monoclinic NbO$_5$TeTl (Cc), wavelength: 1550
functional: crystal optics for second-harmonic generation (r²SCAN+rVV10's bands, shifted to HSE06's gap)
spatial walk-off in the optimum phase-matching direction for SHG of 1550 nm light: 3.1 °
double refraction for 1550 nm light: 0.139
short-wavelength phase-matching limit of the SHG output: 387 nm